First-principles data

- non-crystalline Si$_3$N$_4$ with 4.3 surface NH$_2$ and 4.3 surface NH per square nanometer, reaction N-H* + Hf(MeCp)2Me(OMe) → N-Hf(MeCp)2(OMe)* + CH4 (Hf(MeCp)2Me(OMe) = methoxo(methyl)bis(methylcyclopentadienyl)hafnium) at a full inhibitor layer of acetylacetone (enol) (bound by Hacac + NH2* → C5H7O2* + NH3; 3.4 per nm²), 1.16 nm² cell, gas at 10 Pa: transition-state theory on ωB97M-V//r²SCAN+rVV10 (remark: not checked against measurements; from a constrained structure, not a true saddle; its edge-sharing tetrahedra may be unusually reactive; one patch of a glass that a learned potential made; the slab has a lower form; with estimated vibrations) log10 of the forward rate constant from the adsorbed state (s⁻¹) at 250 °C -65.6
- Cl-passivated Si(100)-2×1 with each dimer atom bonded to one Cl, reaction PH3 → PH2* + H* (opening one of the surface's Si-Si bonds), 1.18 nm² cell, gas at 10 Pa: transition-state theory on HSE06-D3(BJ)//r²SCAN+rVV10 (remark: r2SCAN+rVV10 missed its lab check on sticking probabilities; with estimated vibrations) log10 of the forward rate constant from the adsorbed state (s⁻¹) at 250 °C -6.4
- bare NiAl(110) surface, reaction MoCl5 → MoCl4* + Cl* at a full inhibitor layer of aniline (bound by aniline → C6H6N* + ½ H2; 4.3 per nm²), 0.92 nm² cell, gas at 10 Pa: transition-state theory on optB88-vdW//r²SCAN+rVV10 (remark: not checked against measurements; from a constrained structure, not a true saddle; the adsorbed precursor is ionized, so this holds only at about one per cell; the inhibitors move aside, over an unknown barrier; the top may be a constrained point on the way into the layer; with estimated vibrations) log10 of the forward rate constant from the adsorbed state (s⁻¹) at 400 °C -4.7
- bare tungsten(110), reaction RuCpEt(CO)2 → Ru(C5H5)(CO)2* + Et* (RuCpEt(CO)2 = dicarbonyl(cyclopentadienyl)(ethyl)ruthenium), 1.13 nm² cell, gas at 10 Pa: transition-state theory on rev-vdW-DF2//r²SCAN+rVV10 (remark: this method missed its lab check on sticking probabilities; with estimated vibrations) log10 of the forward rate constant from the adsorbed state (s⁻¹) at 250 °C 8.3
- OH-terminated amorphous SiO$_2$ (4.1 OH nm⁻²), reaction [C4H7O2]* + MoCl5 → Cl* + [C4H7O2]MoCl4 at a full inhibitor layer of butanoic acid (bound by nPrCOOH + OH* → C4H7O2* + H2O; 3.4 per nm²), less one molecule per cell,, 1.45 nm² cell, gas at 10 Pa: transition-state theory on HSE06-D3(BJ)//r²SCAN+rVV10 (remark: not checked against measurements; one patch of a glass that a learned potential made; the slab has a lower form; with estimated vibrations) log10 of the forward rate constant from the adsorbed state (s⁻¹) at 400 °C -2.1
- bare Mo(110), reaction MeSH → CH3S* + H* (by C-H scission; MeSH = methanethiol), 1.12 nm² cell, gas at 10 Pa: transition-state theory on optB88-vdW//r²SCAN+rVV10 (remark: r2SCAN+rVV10 missed its lab check on sticking probabilities; with estimated vibrations) log10 of the forward rate constant from the adsorbed state (s⁻¹) at 250 °C 6.6
- amorphous HfO2 with 6.7 OH per nm², reaction O-H* + AlMe2(OiPr) → O-AlMe(OiPr)* + CH4 (AlMe2(OiPr) = isopropoxodimethylaluminium), 1.19 nm² cell, gas at 10 Pa: transition-state theory on optB88-vdW//r²SCAN+rVV10 (remark: r2SCAN+rVV10 missed its lab check on sticking probabilities; includes a rearrangement of the surface; one patch of a glass that a learned potential made; with estimated vibrations) log10 of the forward rate constant from the adsorbed state (s⁻¹) at 250 °C 4.6
- OH-terminated amorphous Al$_2$O$_3$ (7.2 OH nm⁻²), reaction SiMe(NMe2)3 → SiMe(NMe2)2* + NMe2* (SiMe(NMe2)3 = tris(dimethylamino)(methyl)silane), 1.11 nm² cell, gas at 10 Pa: transition-state theory on rev-vdW-DF2//r²SCAN+rVV10 (remark: this method missed its lab check on sticking probabilities; a lower path may exist; one patch of a glass that a learned potential made; the slab has a lower form; with estimated vibrations) log10 of the forward rate constant from the adsorbed state (s⁻¹) at 250 °C -4.6